Computed values

SiO2 on Si0.75Ge0.25(001) strained to Si, Si dangling bond (backed by two Si and one Ge, a model of the Pb1 centre) near the interface, 1.0 Å into the Si0.75Ge0.25 from interface 1, total charge -1, reaction: Si-H + H in a bond of the channel → bare Si + H2
functional: HSE06 hybrid DFT
remark: one path at one site in one model; the bonds that change differ from those named; the products have a lower arrangement; this method missed its lab check
energy of the final state relative to the neutral dangling bond alone, H2 in the gas and an electron at the conduction edge of Si0.75Ge0.25: 0.07 eV